Calculated properties

When an ultrathin sheet of ordered GaTe₀.₃₇₅Se₀.₁₂₅S₀.₅ is calculated with MS2 (remark: doubtful: it includes the strain energy of another functional's geometry), the mixing enthalpy ΔH_mix with respect to Ga₂SeS and Ga₂TeS in the same 2D structure is 1.026 meV per atom.

We ran DFT (LDA) on an ultrathin sheet of ordered GaTe₀.₁₂₅Se₀.₃₇₅S₀.₅ (remark: doubtful: it includes the strain energy of another functional's geometry) and found that its mixing enthalpy ΔH_mix with respect to Ga₂SeS and Ga₂TeS in the same 2D structure is 3.021 meV per atom.